Calculated properties

N1 O1 P1 (#9), biaxially strained by -1.5% in the (001) plane
functional: HSE12s
calculated band gap Eg: 6.98 eV

Ga2 Ge2 O7 (#12)
functional: r²SCAN+D3(BJ)
softest optical mode frequency at q = 0 (negative if unstable): -74.62 1/cm
mean electronic dielectric constant ε∞: 3.559
isotropically averaged refractive index n(λ → ∞): 1.887

Cd1 Hg1 Se1 Te1 (#187)
functional: r2SCAN
mh* (harmonic average over directions): 0.234 m0

Ge3 Si1 (#51), biaxially strained by -1.5% in the (010) plane
functional: r2SCAN
remark: doubtful
softest optical mode frequency at q = 0 (negative if unstable): 75.24 1/cm

Ge1 O1 Sc2 (#194)
functional: HSE06
E_form: -1.81 eV atom⁻¹

Au1 Sb1 Sn1 (#156), at 3 GPa
functional: vdW-DF-cx
remark: without LO-TO splitting
highest-frequency Γ mode without LO–TO splitting: 142 1/cm

Al2 Ru1 Ti1 (#216), +2.4% biaxial (001) strain at constant perpendicular cell length
functional: r2SCAN
calculated band gap Eg: 0.54 eV

Ba4 Zn1 (#87)
functional: r²SCAN+SOC
volume: 50.9 Å³ per atom